Simulation summary

Crystal  System  Functional  Remark  Result
reaction AlH2(EtCp)* → AlH(EtCp)* + H* on Al-terminated Ni2Al3(10-11)  -  harmonic transition-state theory on r2SCAN+rVV10//rev-vdW-DF2  the same calculation in rev-vdW-DF2 missed its lab check on barriers; an adsorbate's ring lies on the surface, and has nearly left its metal  log10 of the forward rate constant in s⁻¹ at 200 °C 9.7; log10 of the forward rate constant in s⁻¹ at 300 °C 10.7; log10 of the forward rate constant in s⁻¹ at 400 °C 11.5
the reaction cyclo[CH2CH2CHCHCH2CHCHCH]* + O* → cyclo[CCH2CH2CHCHCHCH2CH]* + OH* on Ir(100)  -  harmonic transition-state theory on r2SCAN+rVV10//rev-vdW-DF2  the same calculation in rev-vdW-DF2 missed its lab check on barriers  log10 of the forward rate coefficient in s⁻¹ per surface site at 200 °C, for unit coverages of the reactants 6.8; log10 of the forward rate coefficient in s⁻¹ per surface site at 300 °C, for unit coverages of the reactants 7.9; log10 of the forward rate coefficient in s⁻¹ per surface site at 400 °C, for unit coverages of the reactants 8.6; base-10 logarithm of the per-site reverse rate constant in s⁻¹ at 300 °C and unit coverages 5.5
splitting of Rh(CH<sub>2</sub>CHCH<sub>2</sub>)(CO)<sub>2</sub>* into Rh(CH<sub>2</sub>CHCH<sub>2</sub>)(CO)* and CO* on the (211) face of rhodium with preadsorbed hydrogen at 11.2 × 10¹⁴ cm⁻²  1.07 nm² surface supercell  harmonic transition-state theory on r2SCAN+rVV10//rev-vdW-DF2  the same calculation in rev-vdW-DF2 missed its lab check on clean surfaces' barriers; the slab's lower magnetic state isn't used; may be too fast, as any rise to the separated fragments isn't counted  log10 of the forward rate constant in s⁻¹ at 200 °C 10.8; log10 of the forward rate constant in s⁻¹ at 300 °C 11.1; log10 of the forward rate constant in s⁻¹ at 400 °C 11.4; base-10 logarithm of the reaction probability per incident gas molecule at 300 °C, if not blocked by the layer 0.0
reaction Mo(Cp)* → Mo(cyclo[CCHCHCHCH])* + H* on Mo/Si-terminated tetragonal MoSi2(110)  -  harmonic transition-state theory on r2SCAN+rVV10//rev-vdW-DF2  the same calculation in rev-vdW-DF2 missed its lab check on barriers  log10 of the forward rate constant in s⁻¹ at 200 °C 4.5; log10 of the forward rate constant in s⁻¹ at 300 °C 5.8; log10 of the forward rate constant in s⁻¹ at 400 °C 6.7; base-10 logarithm of the per-site reverse rate constant in s⁻¹ at 300 °C and unit coverages 8.7